First-principles data

## a W vacancy near the interface of amorphous HfO2 on monolayer WSe2, 3.2 Å into the monolayer WSe2 from interface 2, at a site bonded to 6 Se
HSE06+D3(BJ) results
remark: one site in one model; the carrier is trapped on other atoms nearby; not converged with the cell's size; a broken-symmetry spin state; this method missed its lab check
trap level Et(-2/-3) measured from EV of the WSe2 monolayer: 1.09 eV
(-2/-3) charge transition level relative to the monolayer WSe2 CBM, measured downward: 0.66 eV
(-2/-3) charge transition level above the a-HfO2 VBM: 3.38 eV
E_CBM(a-HfO2) − ε(-2/-3): 2.17 eV